DD-RSH-CAM run on Ga3In2P3S3 (Pm), neutral S interstitial, 33-atom cell finished: calculated widest gap near the Fermi level = 2.417 eV, calculated gap between filled and empty levels = 2.417 eV
SOGGA run on Nb2GeO6 (Cc) finished: energy of formation = -2.38 eV/atom
HSE06 run on CuZrGe2 (P4/nmm), substitutional Si on the Ge site (4-fold site), 1 in 16 finished: substitution energy = -0.03 eV
PBEsol run on Cu2NiPd(10-10) (R-3m), 6.0 Å film finished: density of states within about 0.2 eV of the Fermi level = 1.000 states/eV per atom, largest spin moment on one atom = 0.630 μB
PET-OMat-S (machine-learned potential) run on Ni2Ru5 (R-3m) finished: lowest optical phonon at the zone centre (negative if imaginary) = 57.94 cm⁻¹
PBEsol run on LiTl2TiCl6 (P-3m1), (10-10) surface, 17.8 Å film finished: work function = 4.06 eV
PBEsol run on AlAuNb4C2 (P-6m2) finished: bulk modulus = 200 GPa
rMS-RPBEl run on Cu5Au(100) (Cmmm), 3.7 Å film finished: density of states within about 0.2 eV of the Fermi level = 0.310 states/eV per atom
LDA run on Al17Nb (R3m) finished: density of states within about 0.4 eV of the Fermi level = 0.435 states/eV per atom
HSE06 run on Rh3Y2Si(10-10) (P6_3/mmc), 9.5 Å film (remark: doubtful: it includes the strain energy of another functional's geometry) finished: surface energy = 1.69 J/m2
optPBE-vdW run on SnSeCNF (Pnma) (remark: doubtful) finished: hole mass (harmonic mean over directions) = 1.362 m_e
PBEsol+DMFT run on Fe3Al (Fm-3m), Pt substituting for Fe (next to 4 Al and 4 Fe), 8.33% Pt finished: largest lasting moment of a d shell in the paramagnet = 2.366 μB, largest instantaneous moment of a d shell = 2.643 μB
HISS run on Bi2FeF8(100) (C2/m), 9.3 Å film (remark: doubtful: it includes the strain energy of another functional's geometry) finished: surface energy = 0.82 J/m2
r²SCAN+SOC run on La2Sr(110) (I4/mmm), 5.3 Å film (remark: doubtful) finished: density of states within about 0.2 eV of the Fermi level = 1.706 states/eV per atom
vdW-DF3-opt1 run on Ti2Nb4N3 (Cm) finished: density of states within about 0.4 eV of the Fermi level = 0.433 states/eV per atom
HSE12s+SOC run on Ti2HfN2(010) (Immm), 6.1 Å film finished: density of states within about 0.2 eV of the Fermi level = 0.362 states/eV per atom
BEEF-vdW run on TiAl3-type InPd3 (I4/mmm) finished: density of states within about 0.4 eV of the Fermi level = 0.519 states/eV per atom
N12 run on GaFeCaO4 (Cmcm) finished: largest spin moment on one atom = 3.737 μB
LDA run on CoZrHfSi2 (C2/m) finished: density of states within about 0.4 eV of the Fermi level = 0.623 states/eV per atom
EAM (force field) run on Co3Pt3Cu (R3m) finished: shear modulus (Hill average) = 60.28 GPa, Young's modulus (Hill average) = 163.9 GPa, elastic constant C11 = 296.5 GPa, elastic constant C12 = 160.0 GPa, elastic constant C13 = 135.7 GPa, elastic constant C33 = 293.5 GPa
HSE06 run on BeSiSb2(110) (I-42d), 12.3 Å film finished: calculated smallest direct gap = 1.278 eV
r2SCAN run on Zr6NO (P-31c), neutral O vacancy, 32-atom cell, from the pure elements finished: defect formation energy = 6.25 eV
r²SCAN+SOC run on Ir10Pd2Sc3La6Sb9 (P2), far pair finished: density of states within about 0.4 eV of the Fermi level = 0.590 states/eV per atom
HSE06+D3(BJ) run on Sb2Se2Te (R-3m), substitutional Ge on the Te site, 1 in 7 (remark: doubtful: the k-mesh, or the interpolation on it, may be too coarse) finished: calculated widest gap near the Fermi level = 0.491 eV
r²SCAN+SOC run on La3PSe2(001) (Immm), 6.4 Å film finished: density of states within about 0.2 eV of the Fermi level = 0.365 states/eV per atom
PBEsol run on SnS2(110) (I-42d), 8.1 Å film finished: electron affinity = 4.88 eV; vs observed: SnS2 (P-3m1): electron affinity 4.16 eV (single crystal, 300 K, slight surface contamination, possible band bending, XPS and IPES)
GFN1-xTB (tight binding) run on ZrS2 (Fd-3m) finished: calculated band gap = 0.80 eV; vs observed: ZrS2 (P-3m1): band gap 1.7 eV
r2SCAN run on spodumene (AlLiSi2O6), (001) surface, 9.8 Å film finished: surface energy = 1.62 J/m2
PET-OMAD-S (machine-learned potential) run on Sc3AsSe2 (C2/m) finished: bulk modulus = 86 GPa
PBEsol run on Ca3Mg4 (I4/mmm), (101) surface, 7.4 Å film finished: density of states within about 0.2 eV of the Fermi level = 1.035 states/eV per atom
LDA run on Ge11Si (P1), neutral Ge vacancy defect (site 2 of 6), 36-atom cell finished: net spin moment of the cell = 0.083 μB, largest spin moment on one atom = 0.018 μB
HSE06 run on Cu2Au3Pd3(100) (Immm), 9.8 Å film (remark: doubtful: it includes the strain energy of another functional's geometry) finished: surface energy = 1.38 J/m2